DFT results

Formula, Symmetry, Case, Theory, Remark, Result
orthorhombic IrSnO4 (iridium tin oxide), #65, "biaxial ε_∥ = +1%, (100) plane", DFT (PBE), -, "electronic density of states near the Fermi level (within about 0.2 eV) 0.460 states/eV per atom; spin polarization near the Fermi level -8.90 %; highest spin magnetic moment among all atomic sites 0.326 μB; ΔE vs. the undeformed cell 3.493 meV per atom; average in-plane normal stress (+ tensile, − compressive) 4.964 GPa"
monoclinic ReCoGe2 (rhenium cobalt germanide), #4, -, DFT (PBE), doubtful, electronic density of states near the Fermi level (within about 0.2 eV) 0.425 states/eV per atom